Computed values

Task: estimate the r2SCAN+U shifted to the HSE06 gap result for Gd5V2O12 (C2).
Answer: E_onset (direct absorption, α = 1/μm) 2.93 eV, calculated absorption onset relative to the band gap 0.19 eV, E_onset (direct absorption, α = 10/μm) 3.01 eV, optical absorption coefficient for vertical transitions at a wavelength of 589 nm 0.00 per μm and maximum theoretical PV efficiency for a 0.5-micrometer-thick absorber (direct absorption only) 2.9 %

Task: estimate the r2SCAN result for La2Ni12Cu5 (R-3m).
Answer: nearest-neighbour spacing d(Cu–Cu) 2.35 Å, distance between the nearest nickel and copper atoms 2.38 Å and distance between the nearest lanthanum and nickel atoms 3.00 Å

Task: estimate the r2SCAN result for BCNb₂ (Cmcm).
Answer: K0 273 GPa

Task: estimate the r2SCAN+rVV10 result for Cl₆Fr₂NaSb (Fm3̄m).
Answer: electron effective mass m* 0.63 m0

Task: estimate the r2SCAN+rVV10 result for C₈H₁₄Cl₂N₁₀ (P1̄).
Answer: E_hull 231 meV atom⁻¹, cohesion energy 4.39 eV per atom and theoretical density 1.71 g/cc

Task: estimate the r2SCAN+U+rVV10 result for Ca₂Cl₈MnTl (P2/m).
Answer: me* along b 1.3 m0 and me* along [101̄] 3.5 m0

Q: What does r2SCAN give for CaIn₂Pd₃ (P6₃/mmc)?
A: The imaginary part of the dielectric constant due to interband transitions at 3 eV is 7.7 and the imaginary part of the dielectric constant due to interband transitions at 5 eV is 4.8.

Q: What does r2SCAN give for MgAu2Zn2Ga2 (C2/m)?
A: The unscreened Drude plasma energy is 7.56 eV, the minimum principal-axis bare plasma energy ħω_p,min is 7.21 eV, the position of the lowest plasmon resonance is 13.39 eV, the negative of the ratio of the real to the imaginary part of the permittivity at 633 nm is 0.10, the solar absorptance αs (opaque) is 29 % and the T_vis of a 10 nm film is 15 %.

Task: estimate the r2SCAN result for CrSi₂W (P4mm).
Answer: mean Bader basin volume V_Bader of W 15.5 Å³, mean Bader basin volume V_Bader of Cr 10.4 Å³ and mean Bader basin volume V_Bader of Si 12.6 Å³

Q: What does HSE06 give for Ba₂O₆PoSr (R3̄)?
A: The calculated direct band gap is 3.72 eV, the calculated band gap with SOC is 3.52 eV and the calculated lowest direct energy gap with spin–orbit effects is 3.77 eV.

Q: What does r2SCAN give for LaIn3 (I4/mmm)?
A: The nearest-neighbour spacing d(In–In) is 3.32 Å and the distance between the nearest lanthanum and indium atoms is 3.33 Å.

Task: estimate the r2SCAN result for C₁₅Mn₅Y₁₂ (P6̄2m).
Answer: ρλ product along the least favorable axis 73.7 ×10⁻¹⁶ Ω m² and spin polarization of the current -29 %

Task: estimate the r2SCAN result for CaGaPRu₂ (I4mm).
Answer: ωp 2.50 eV, √⟨v_F²⟩ 3.52 ×10⁵ m/s, ρ0λ product 29.0 ×10⁻¹⁶ Ω m², minimum plasma frequency 1.41 eV, ωp,max 2.90 eV and resistivity–mean free path product along the best axis 22.1 ×10⁻¹⁶ Ω m²

Task: estimate the r2SCAN result for Nb₂Pt₆Ru (C2/m).
Answer: imaginary part of the dielectric constant due to interband transitions at 0.5 eV 95, imaginary part of the dielectric constant due to interband transitions at 0.75 eV 66, imaginary part of the dielectric constant due to interband transitions at 1 eV 55, imaginary part of the dielectric constant due to interband transitions at 1.25 eV 49, imaginary part of the dielectric constant due to interband transitions at 1.5 eV 46 and imaginary part of the dielectric constant due to interband transitions at 2 eV 31

Q: What does r2SCAN + spin-orbit coupling give for LuO₃Y (C2)?
A: The r2SCAN band gap with spin-orbit coupling is 4.26 eV.

Q: What does r2SCAN give for ScHf2Pd4Si4 (Immm)?
A: The DOS at the Fermi level is 0.46 per eV per atom.